Computed values

crystal, system, functional, remark, energy relative to the polar phase [meV per 8-atom cell]
NbOI2-type NbOBr2 monolayer, "at +2% biaxial strain, in a form with the cell's two metals shifted opposite ways, on the polar form's lattice", DFT-PBEsol, not checked against measurements, 11.66
NbOI2-type NbOCl2 monolayer, "at +4% strain along the metal-oxygen chain axis with the other axis held, in a form with the cell's two metals shifted opposite ways, on the polar form's lattice", DFT-r2SCAN, not checked against measurements, 26.60